Simulation summary

We ran ωB97X-D3(BJ) on gaseous W(vinyl)F5⁻ (doublet, anion of: pentafluoro(vinyl)tungsten) and found that its lowest Hirshfeld spin population (Nα − Nβ) on one F atom is 0.00 and its maximum Hirshfeld spin population on a single F atom is 0.06.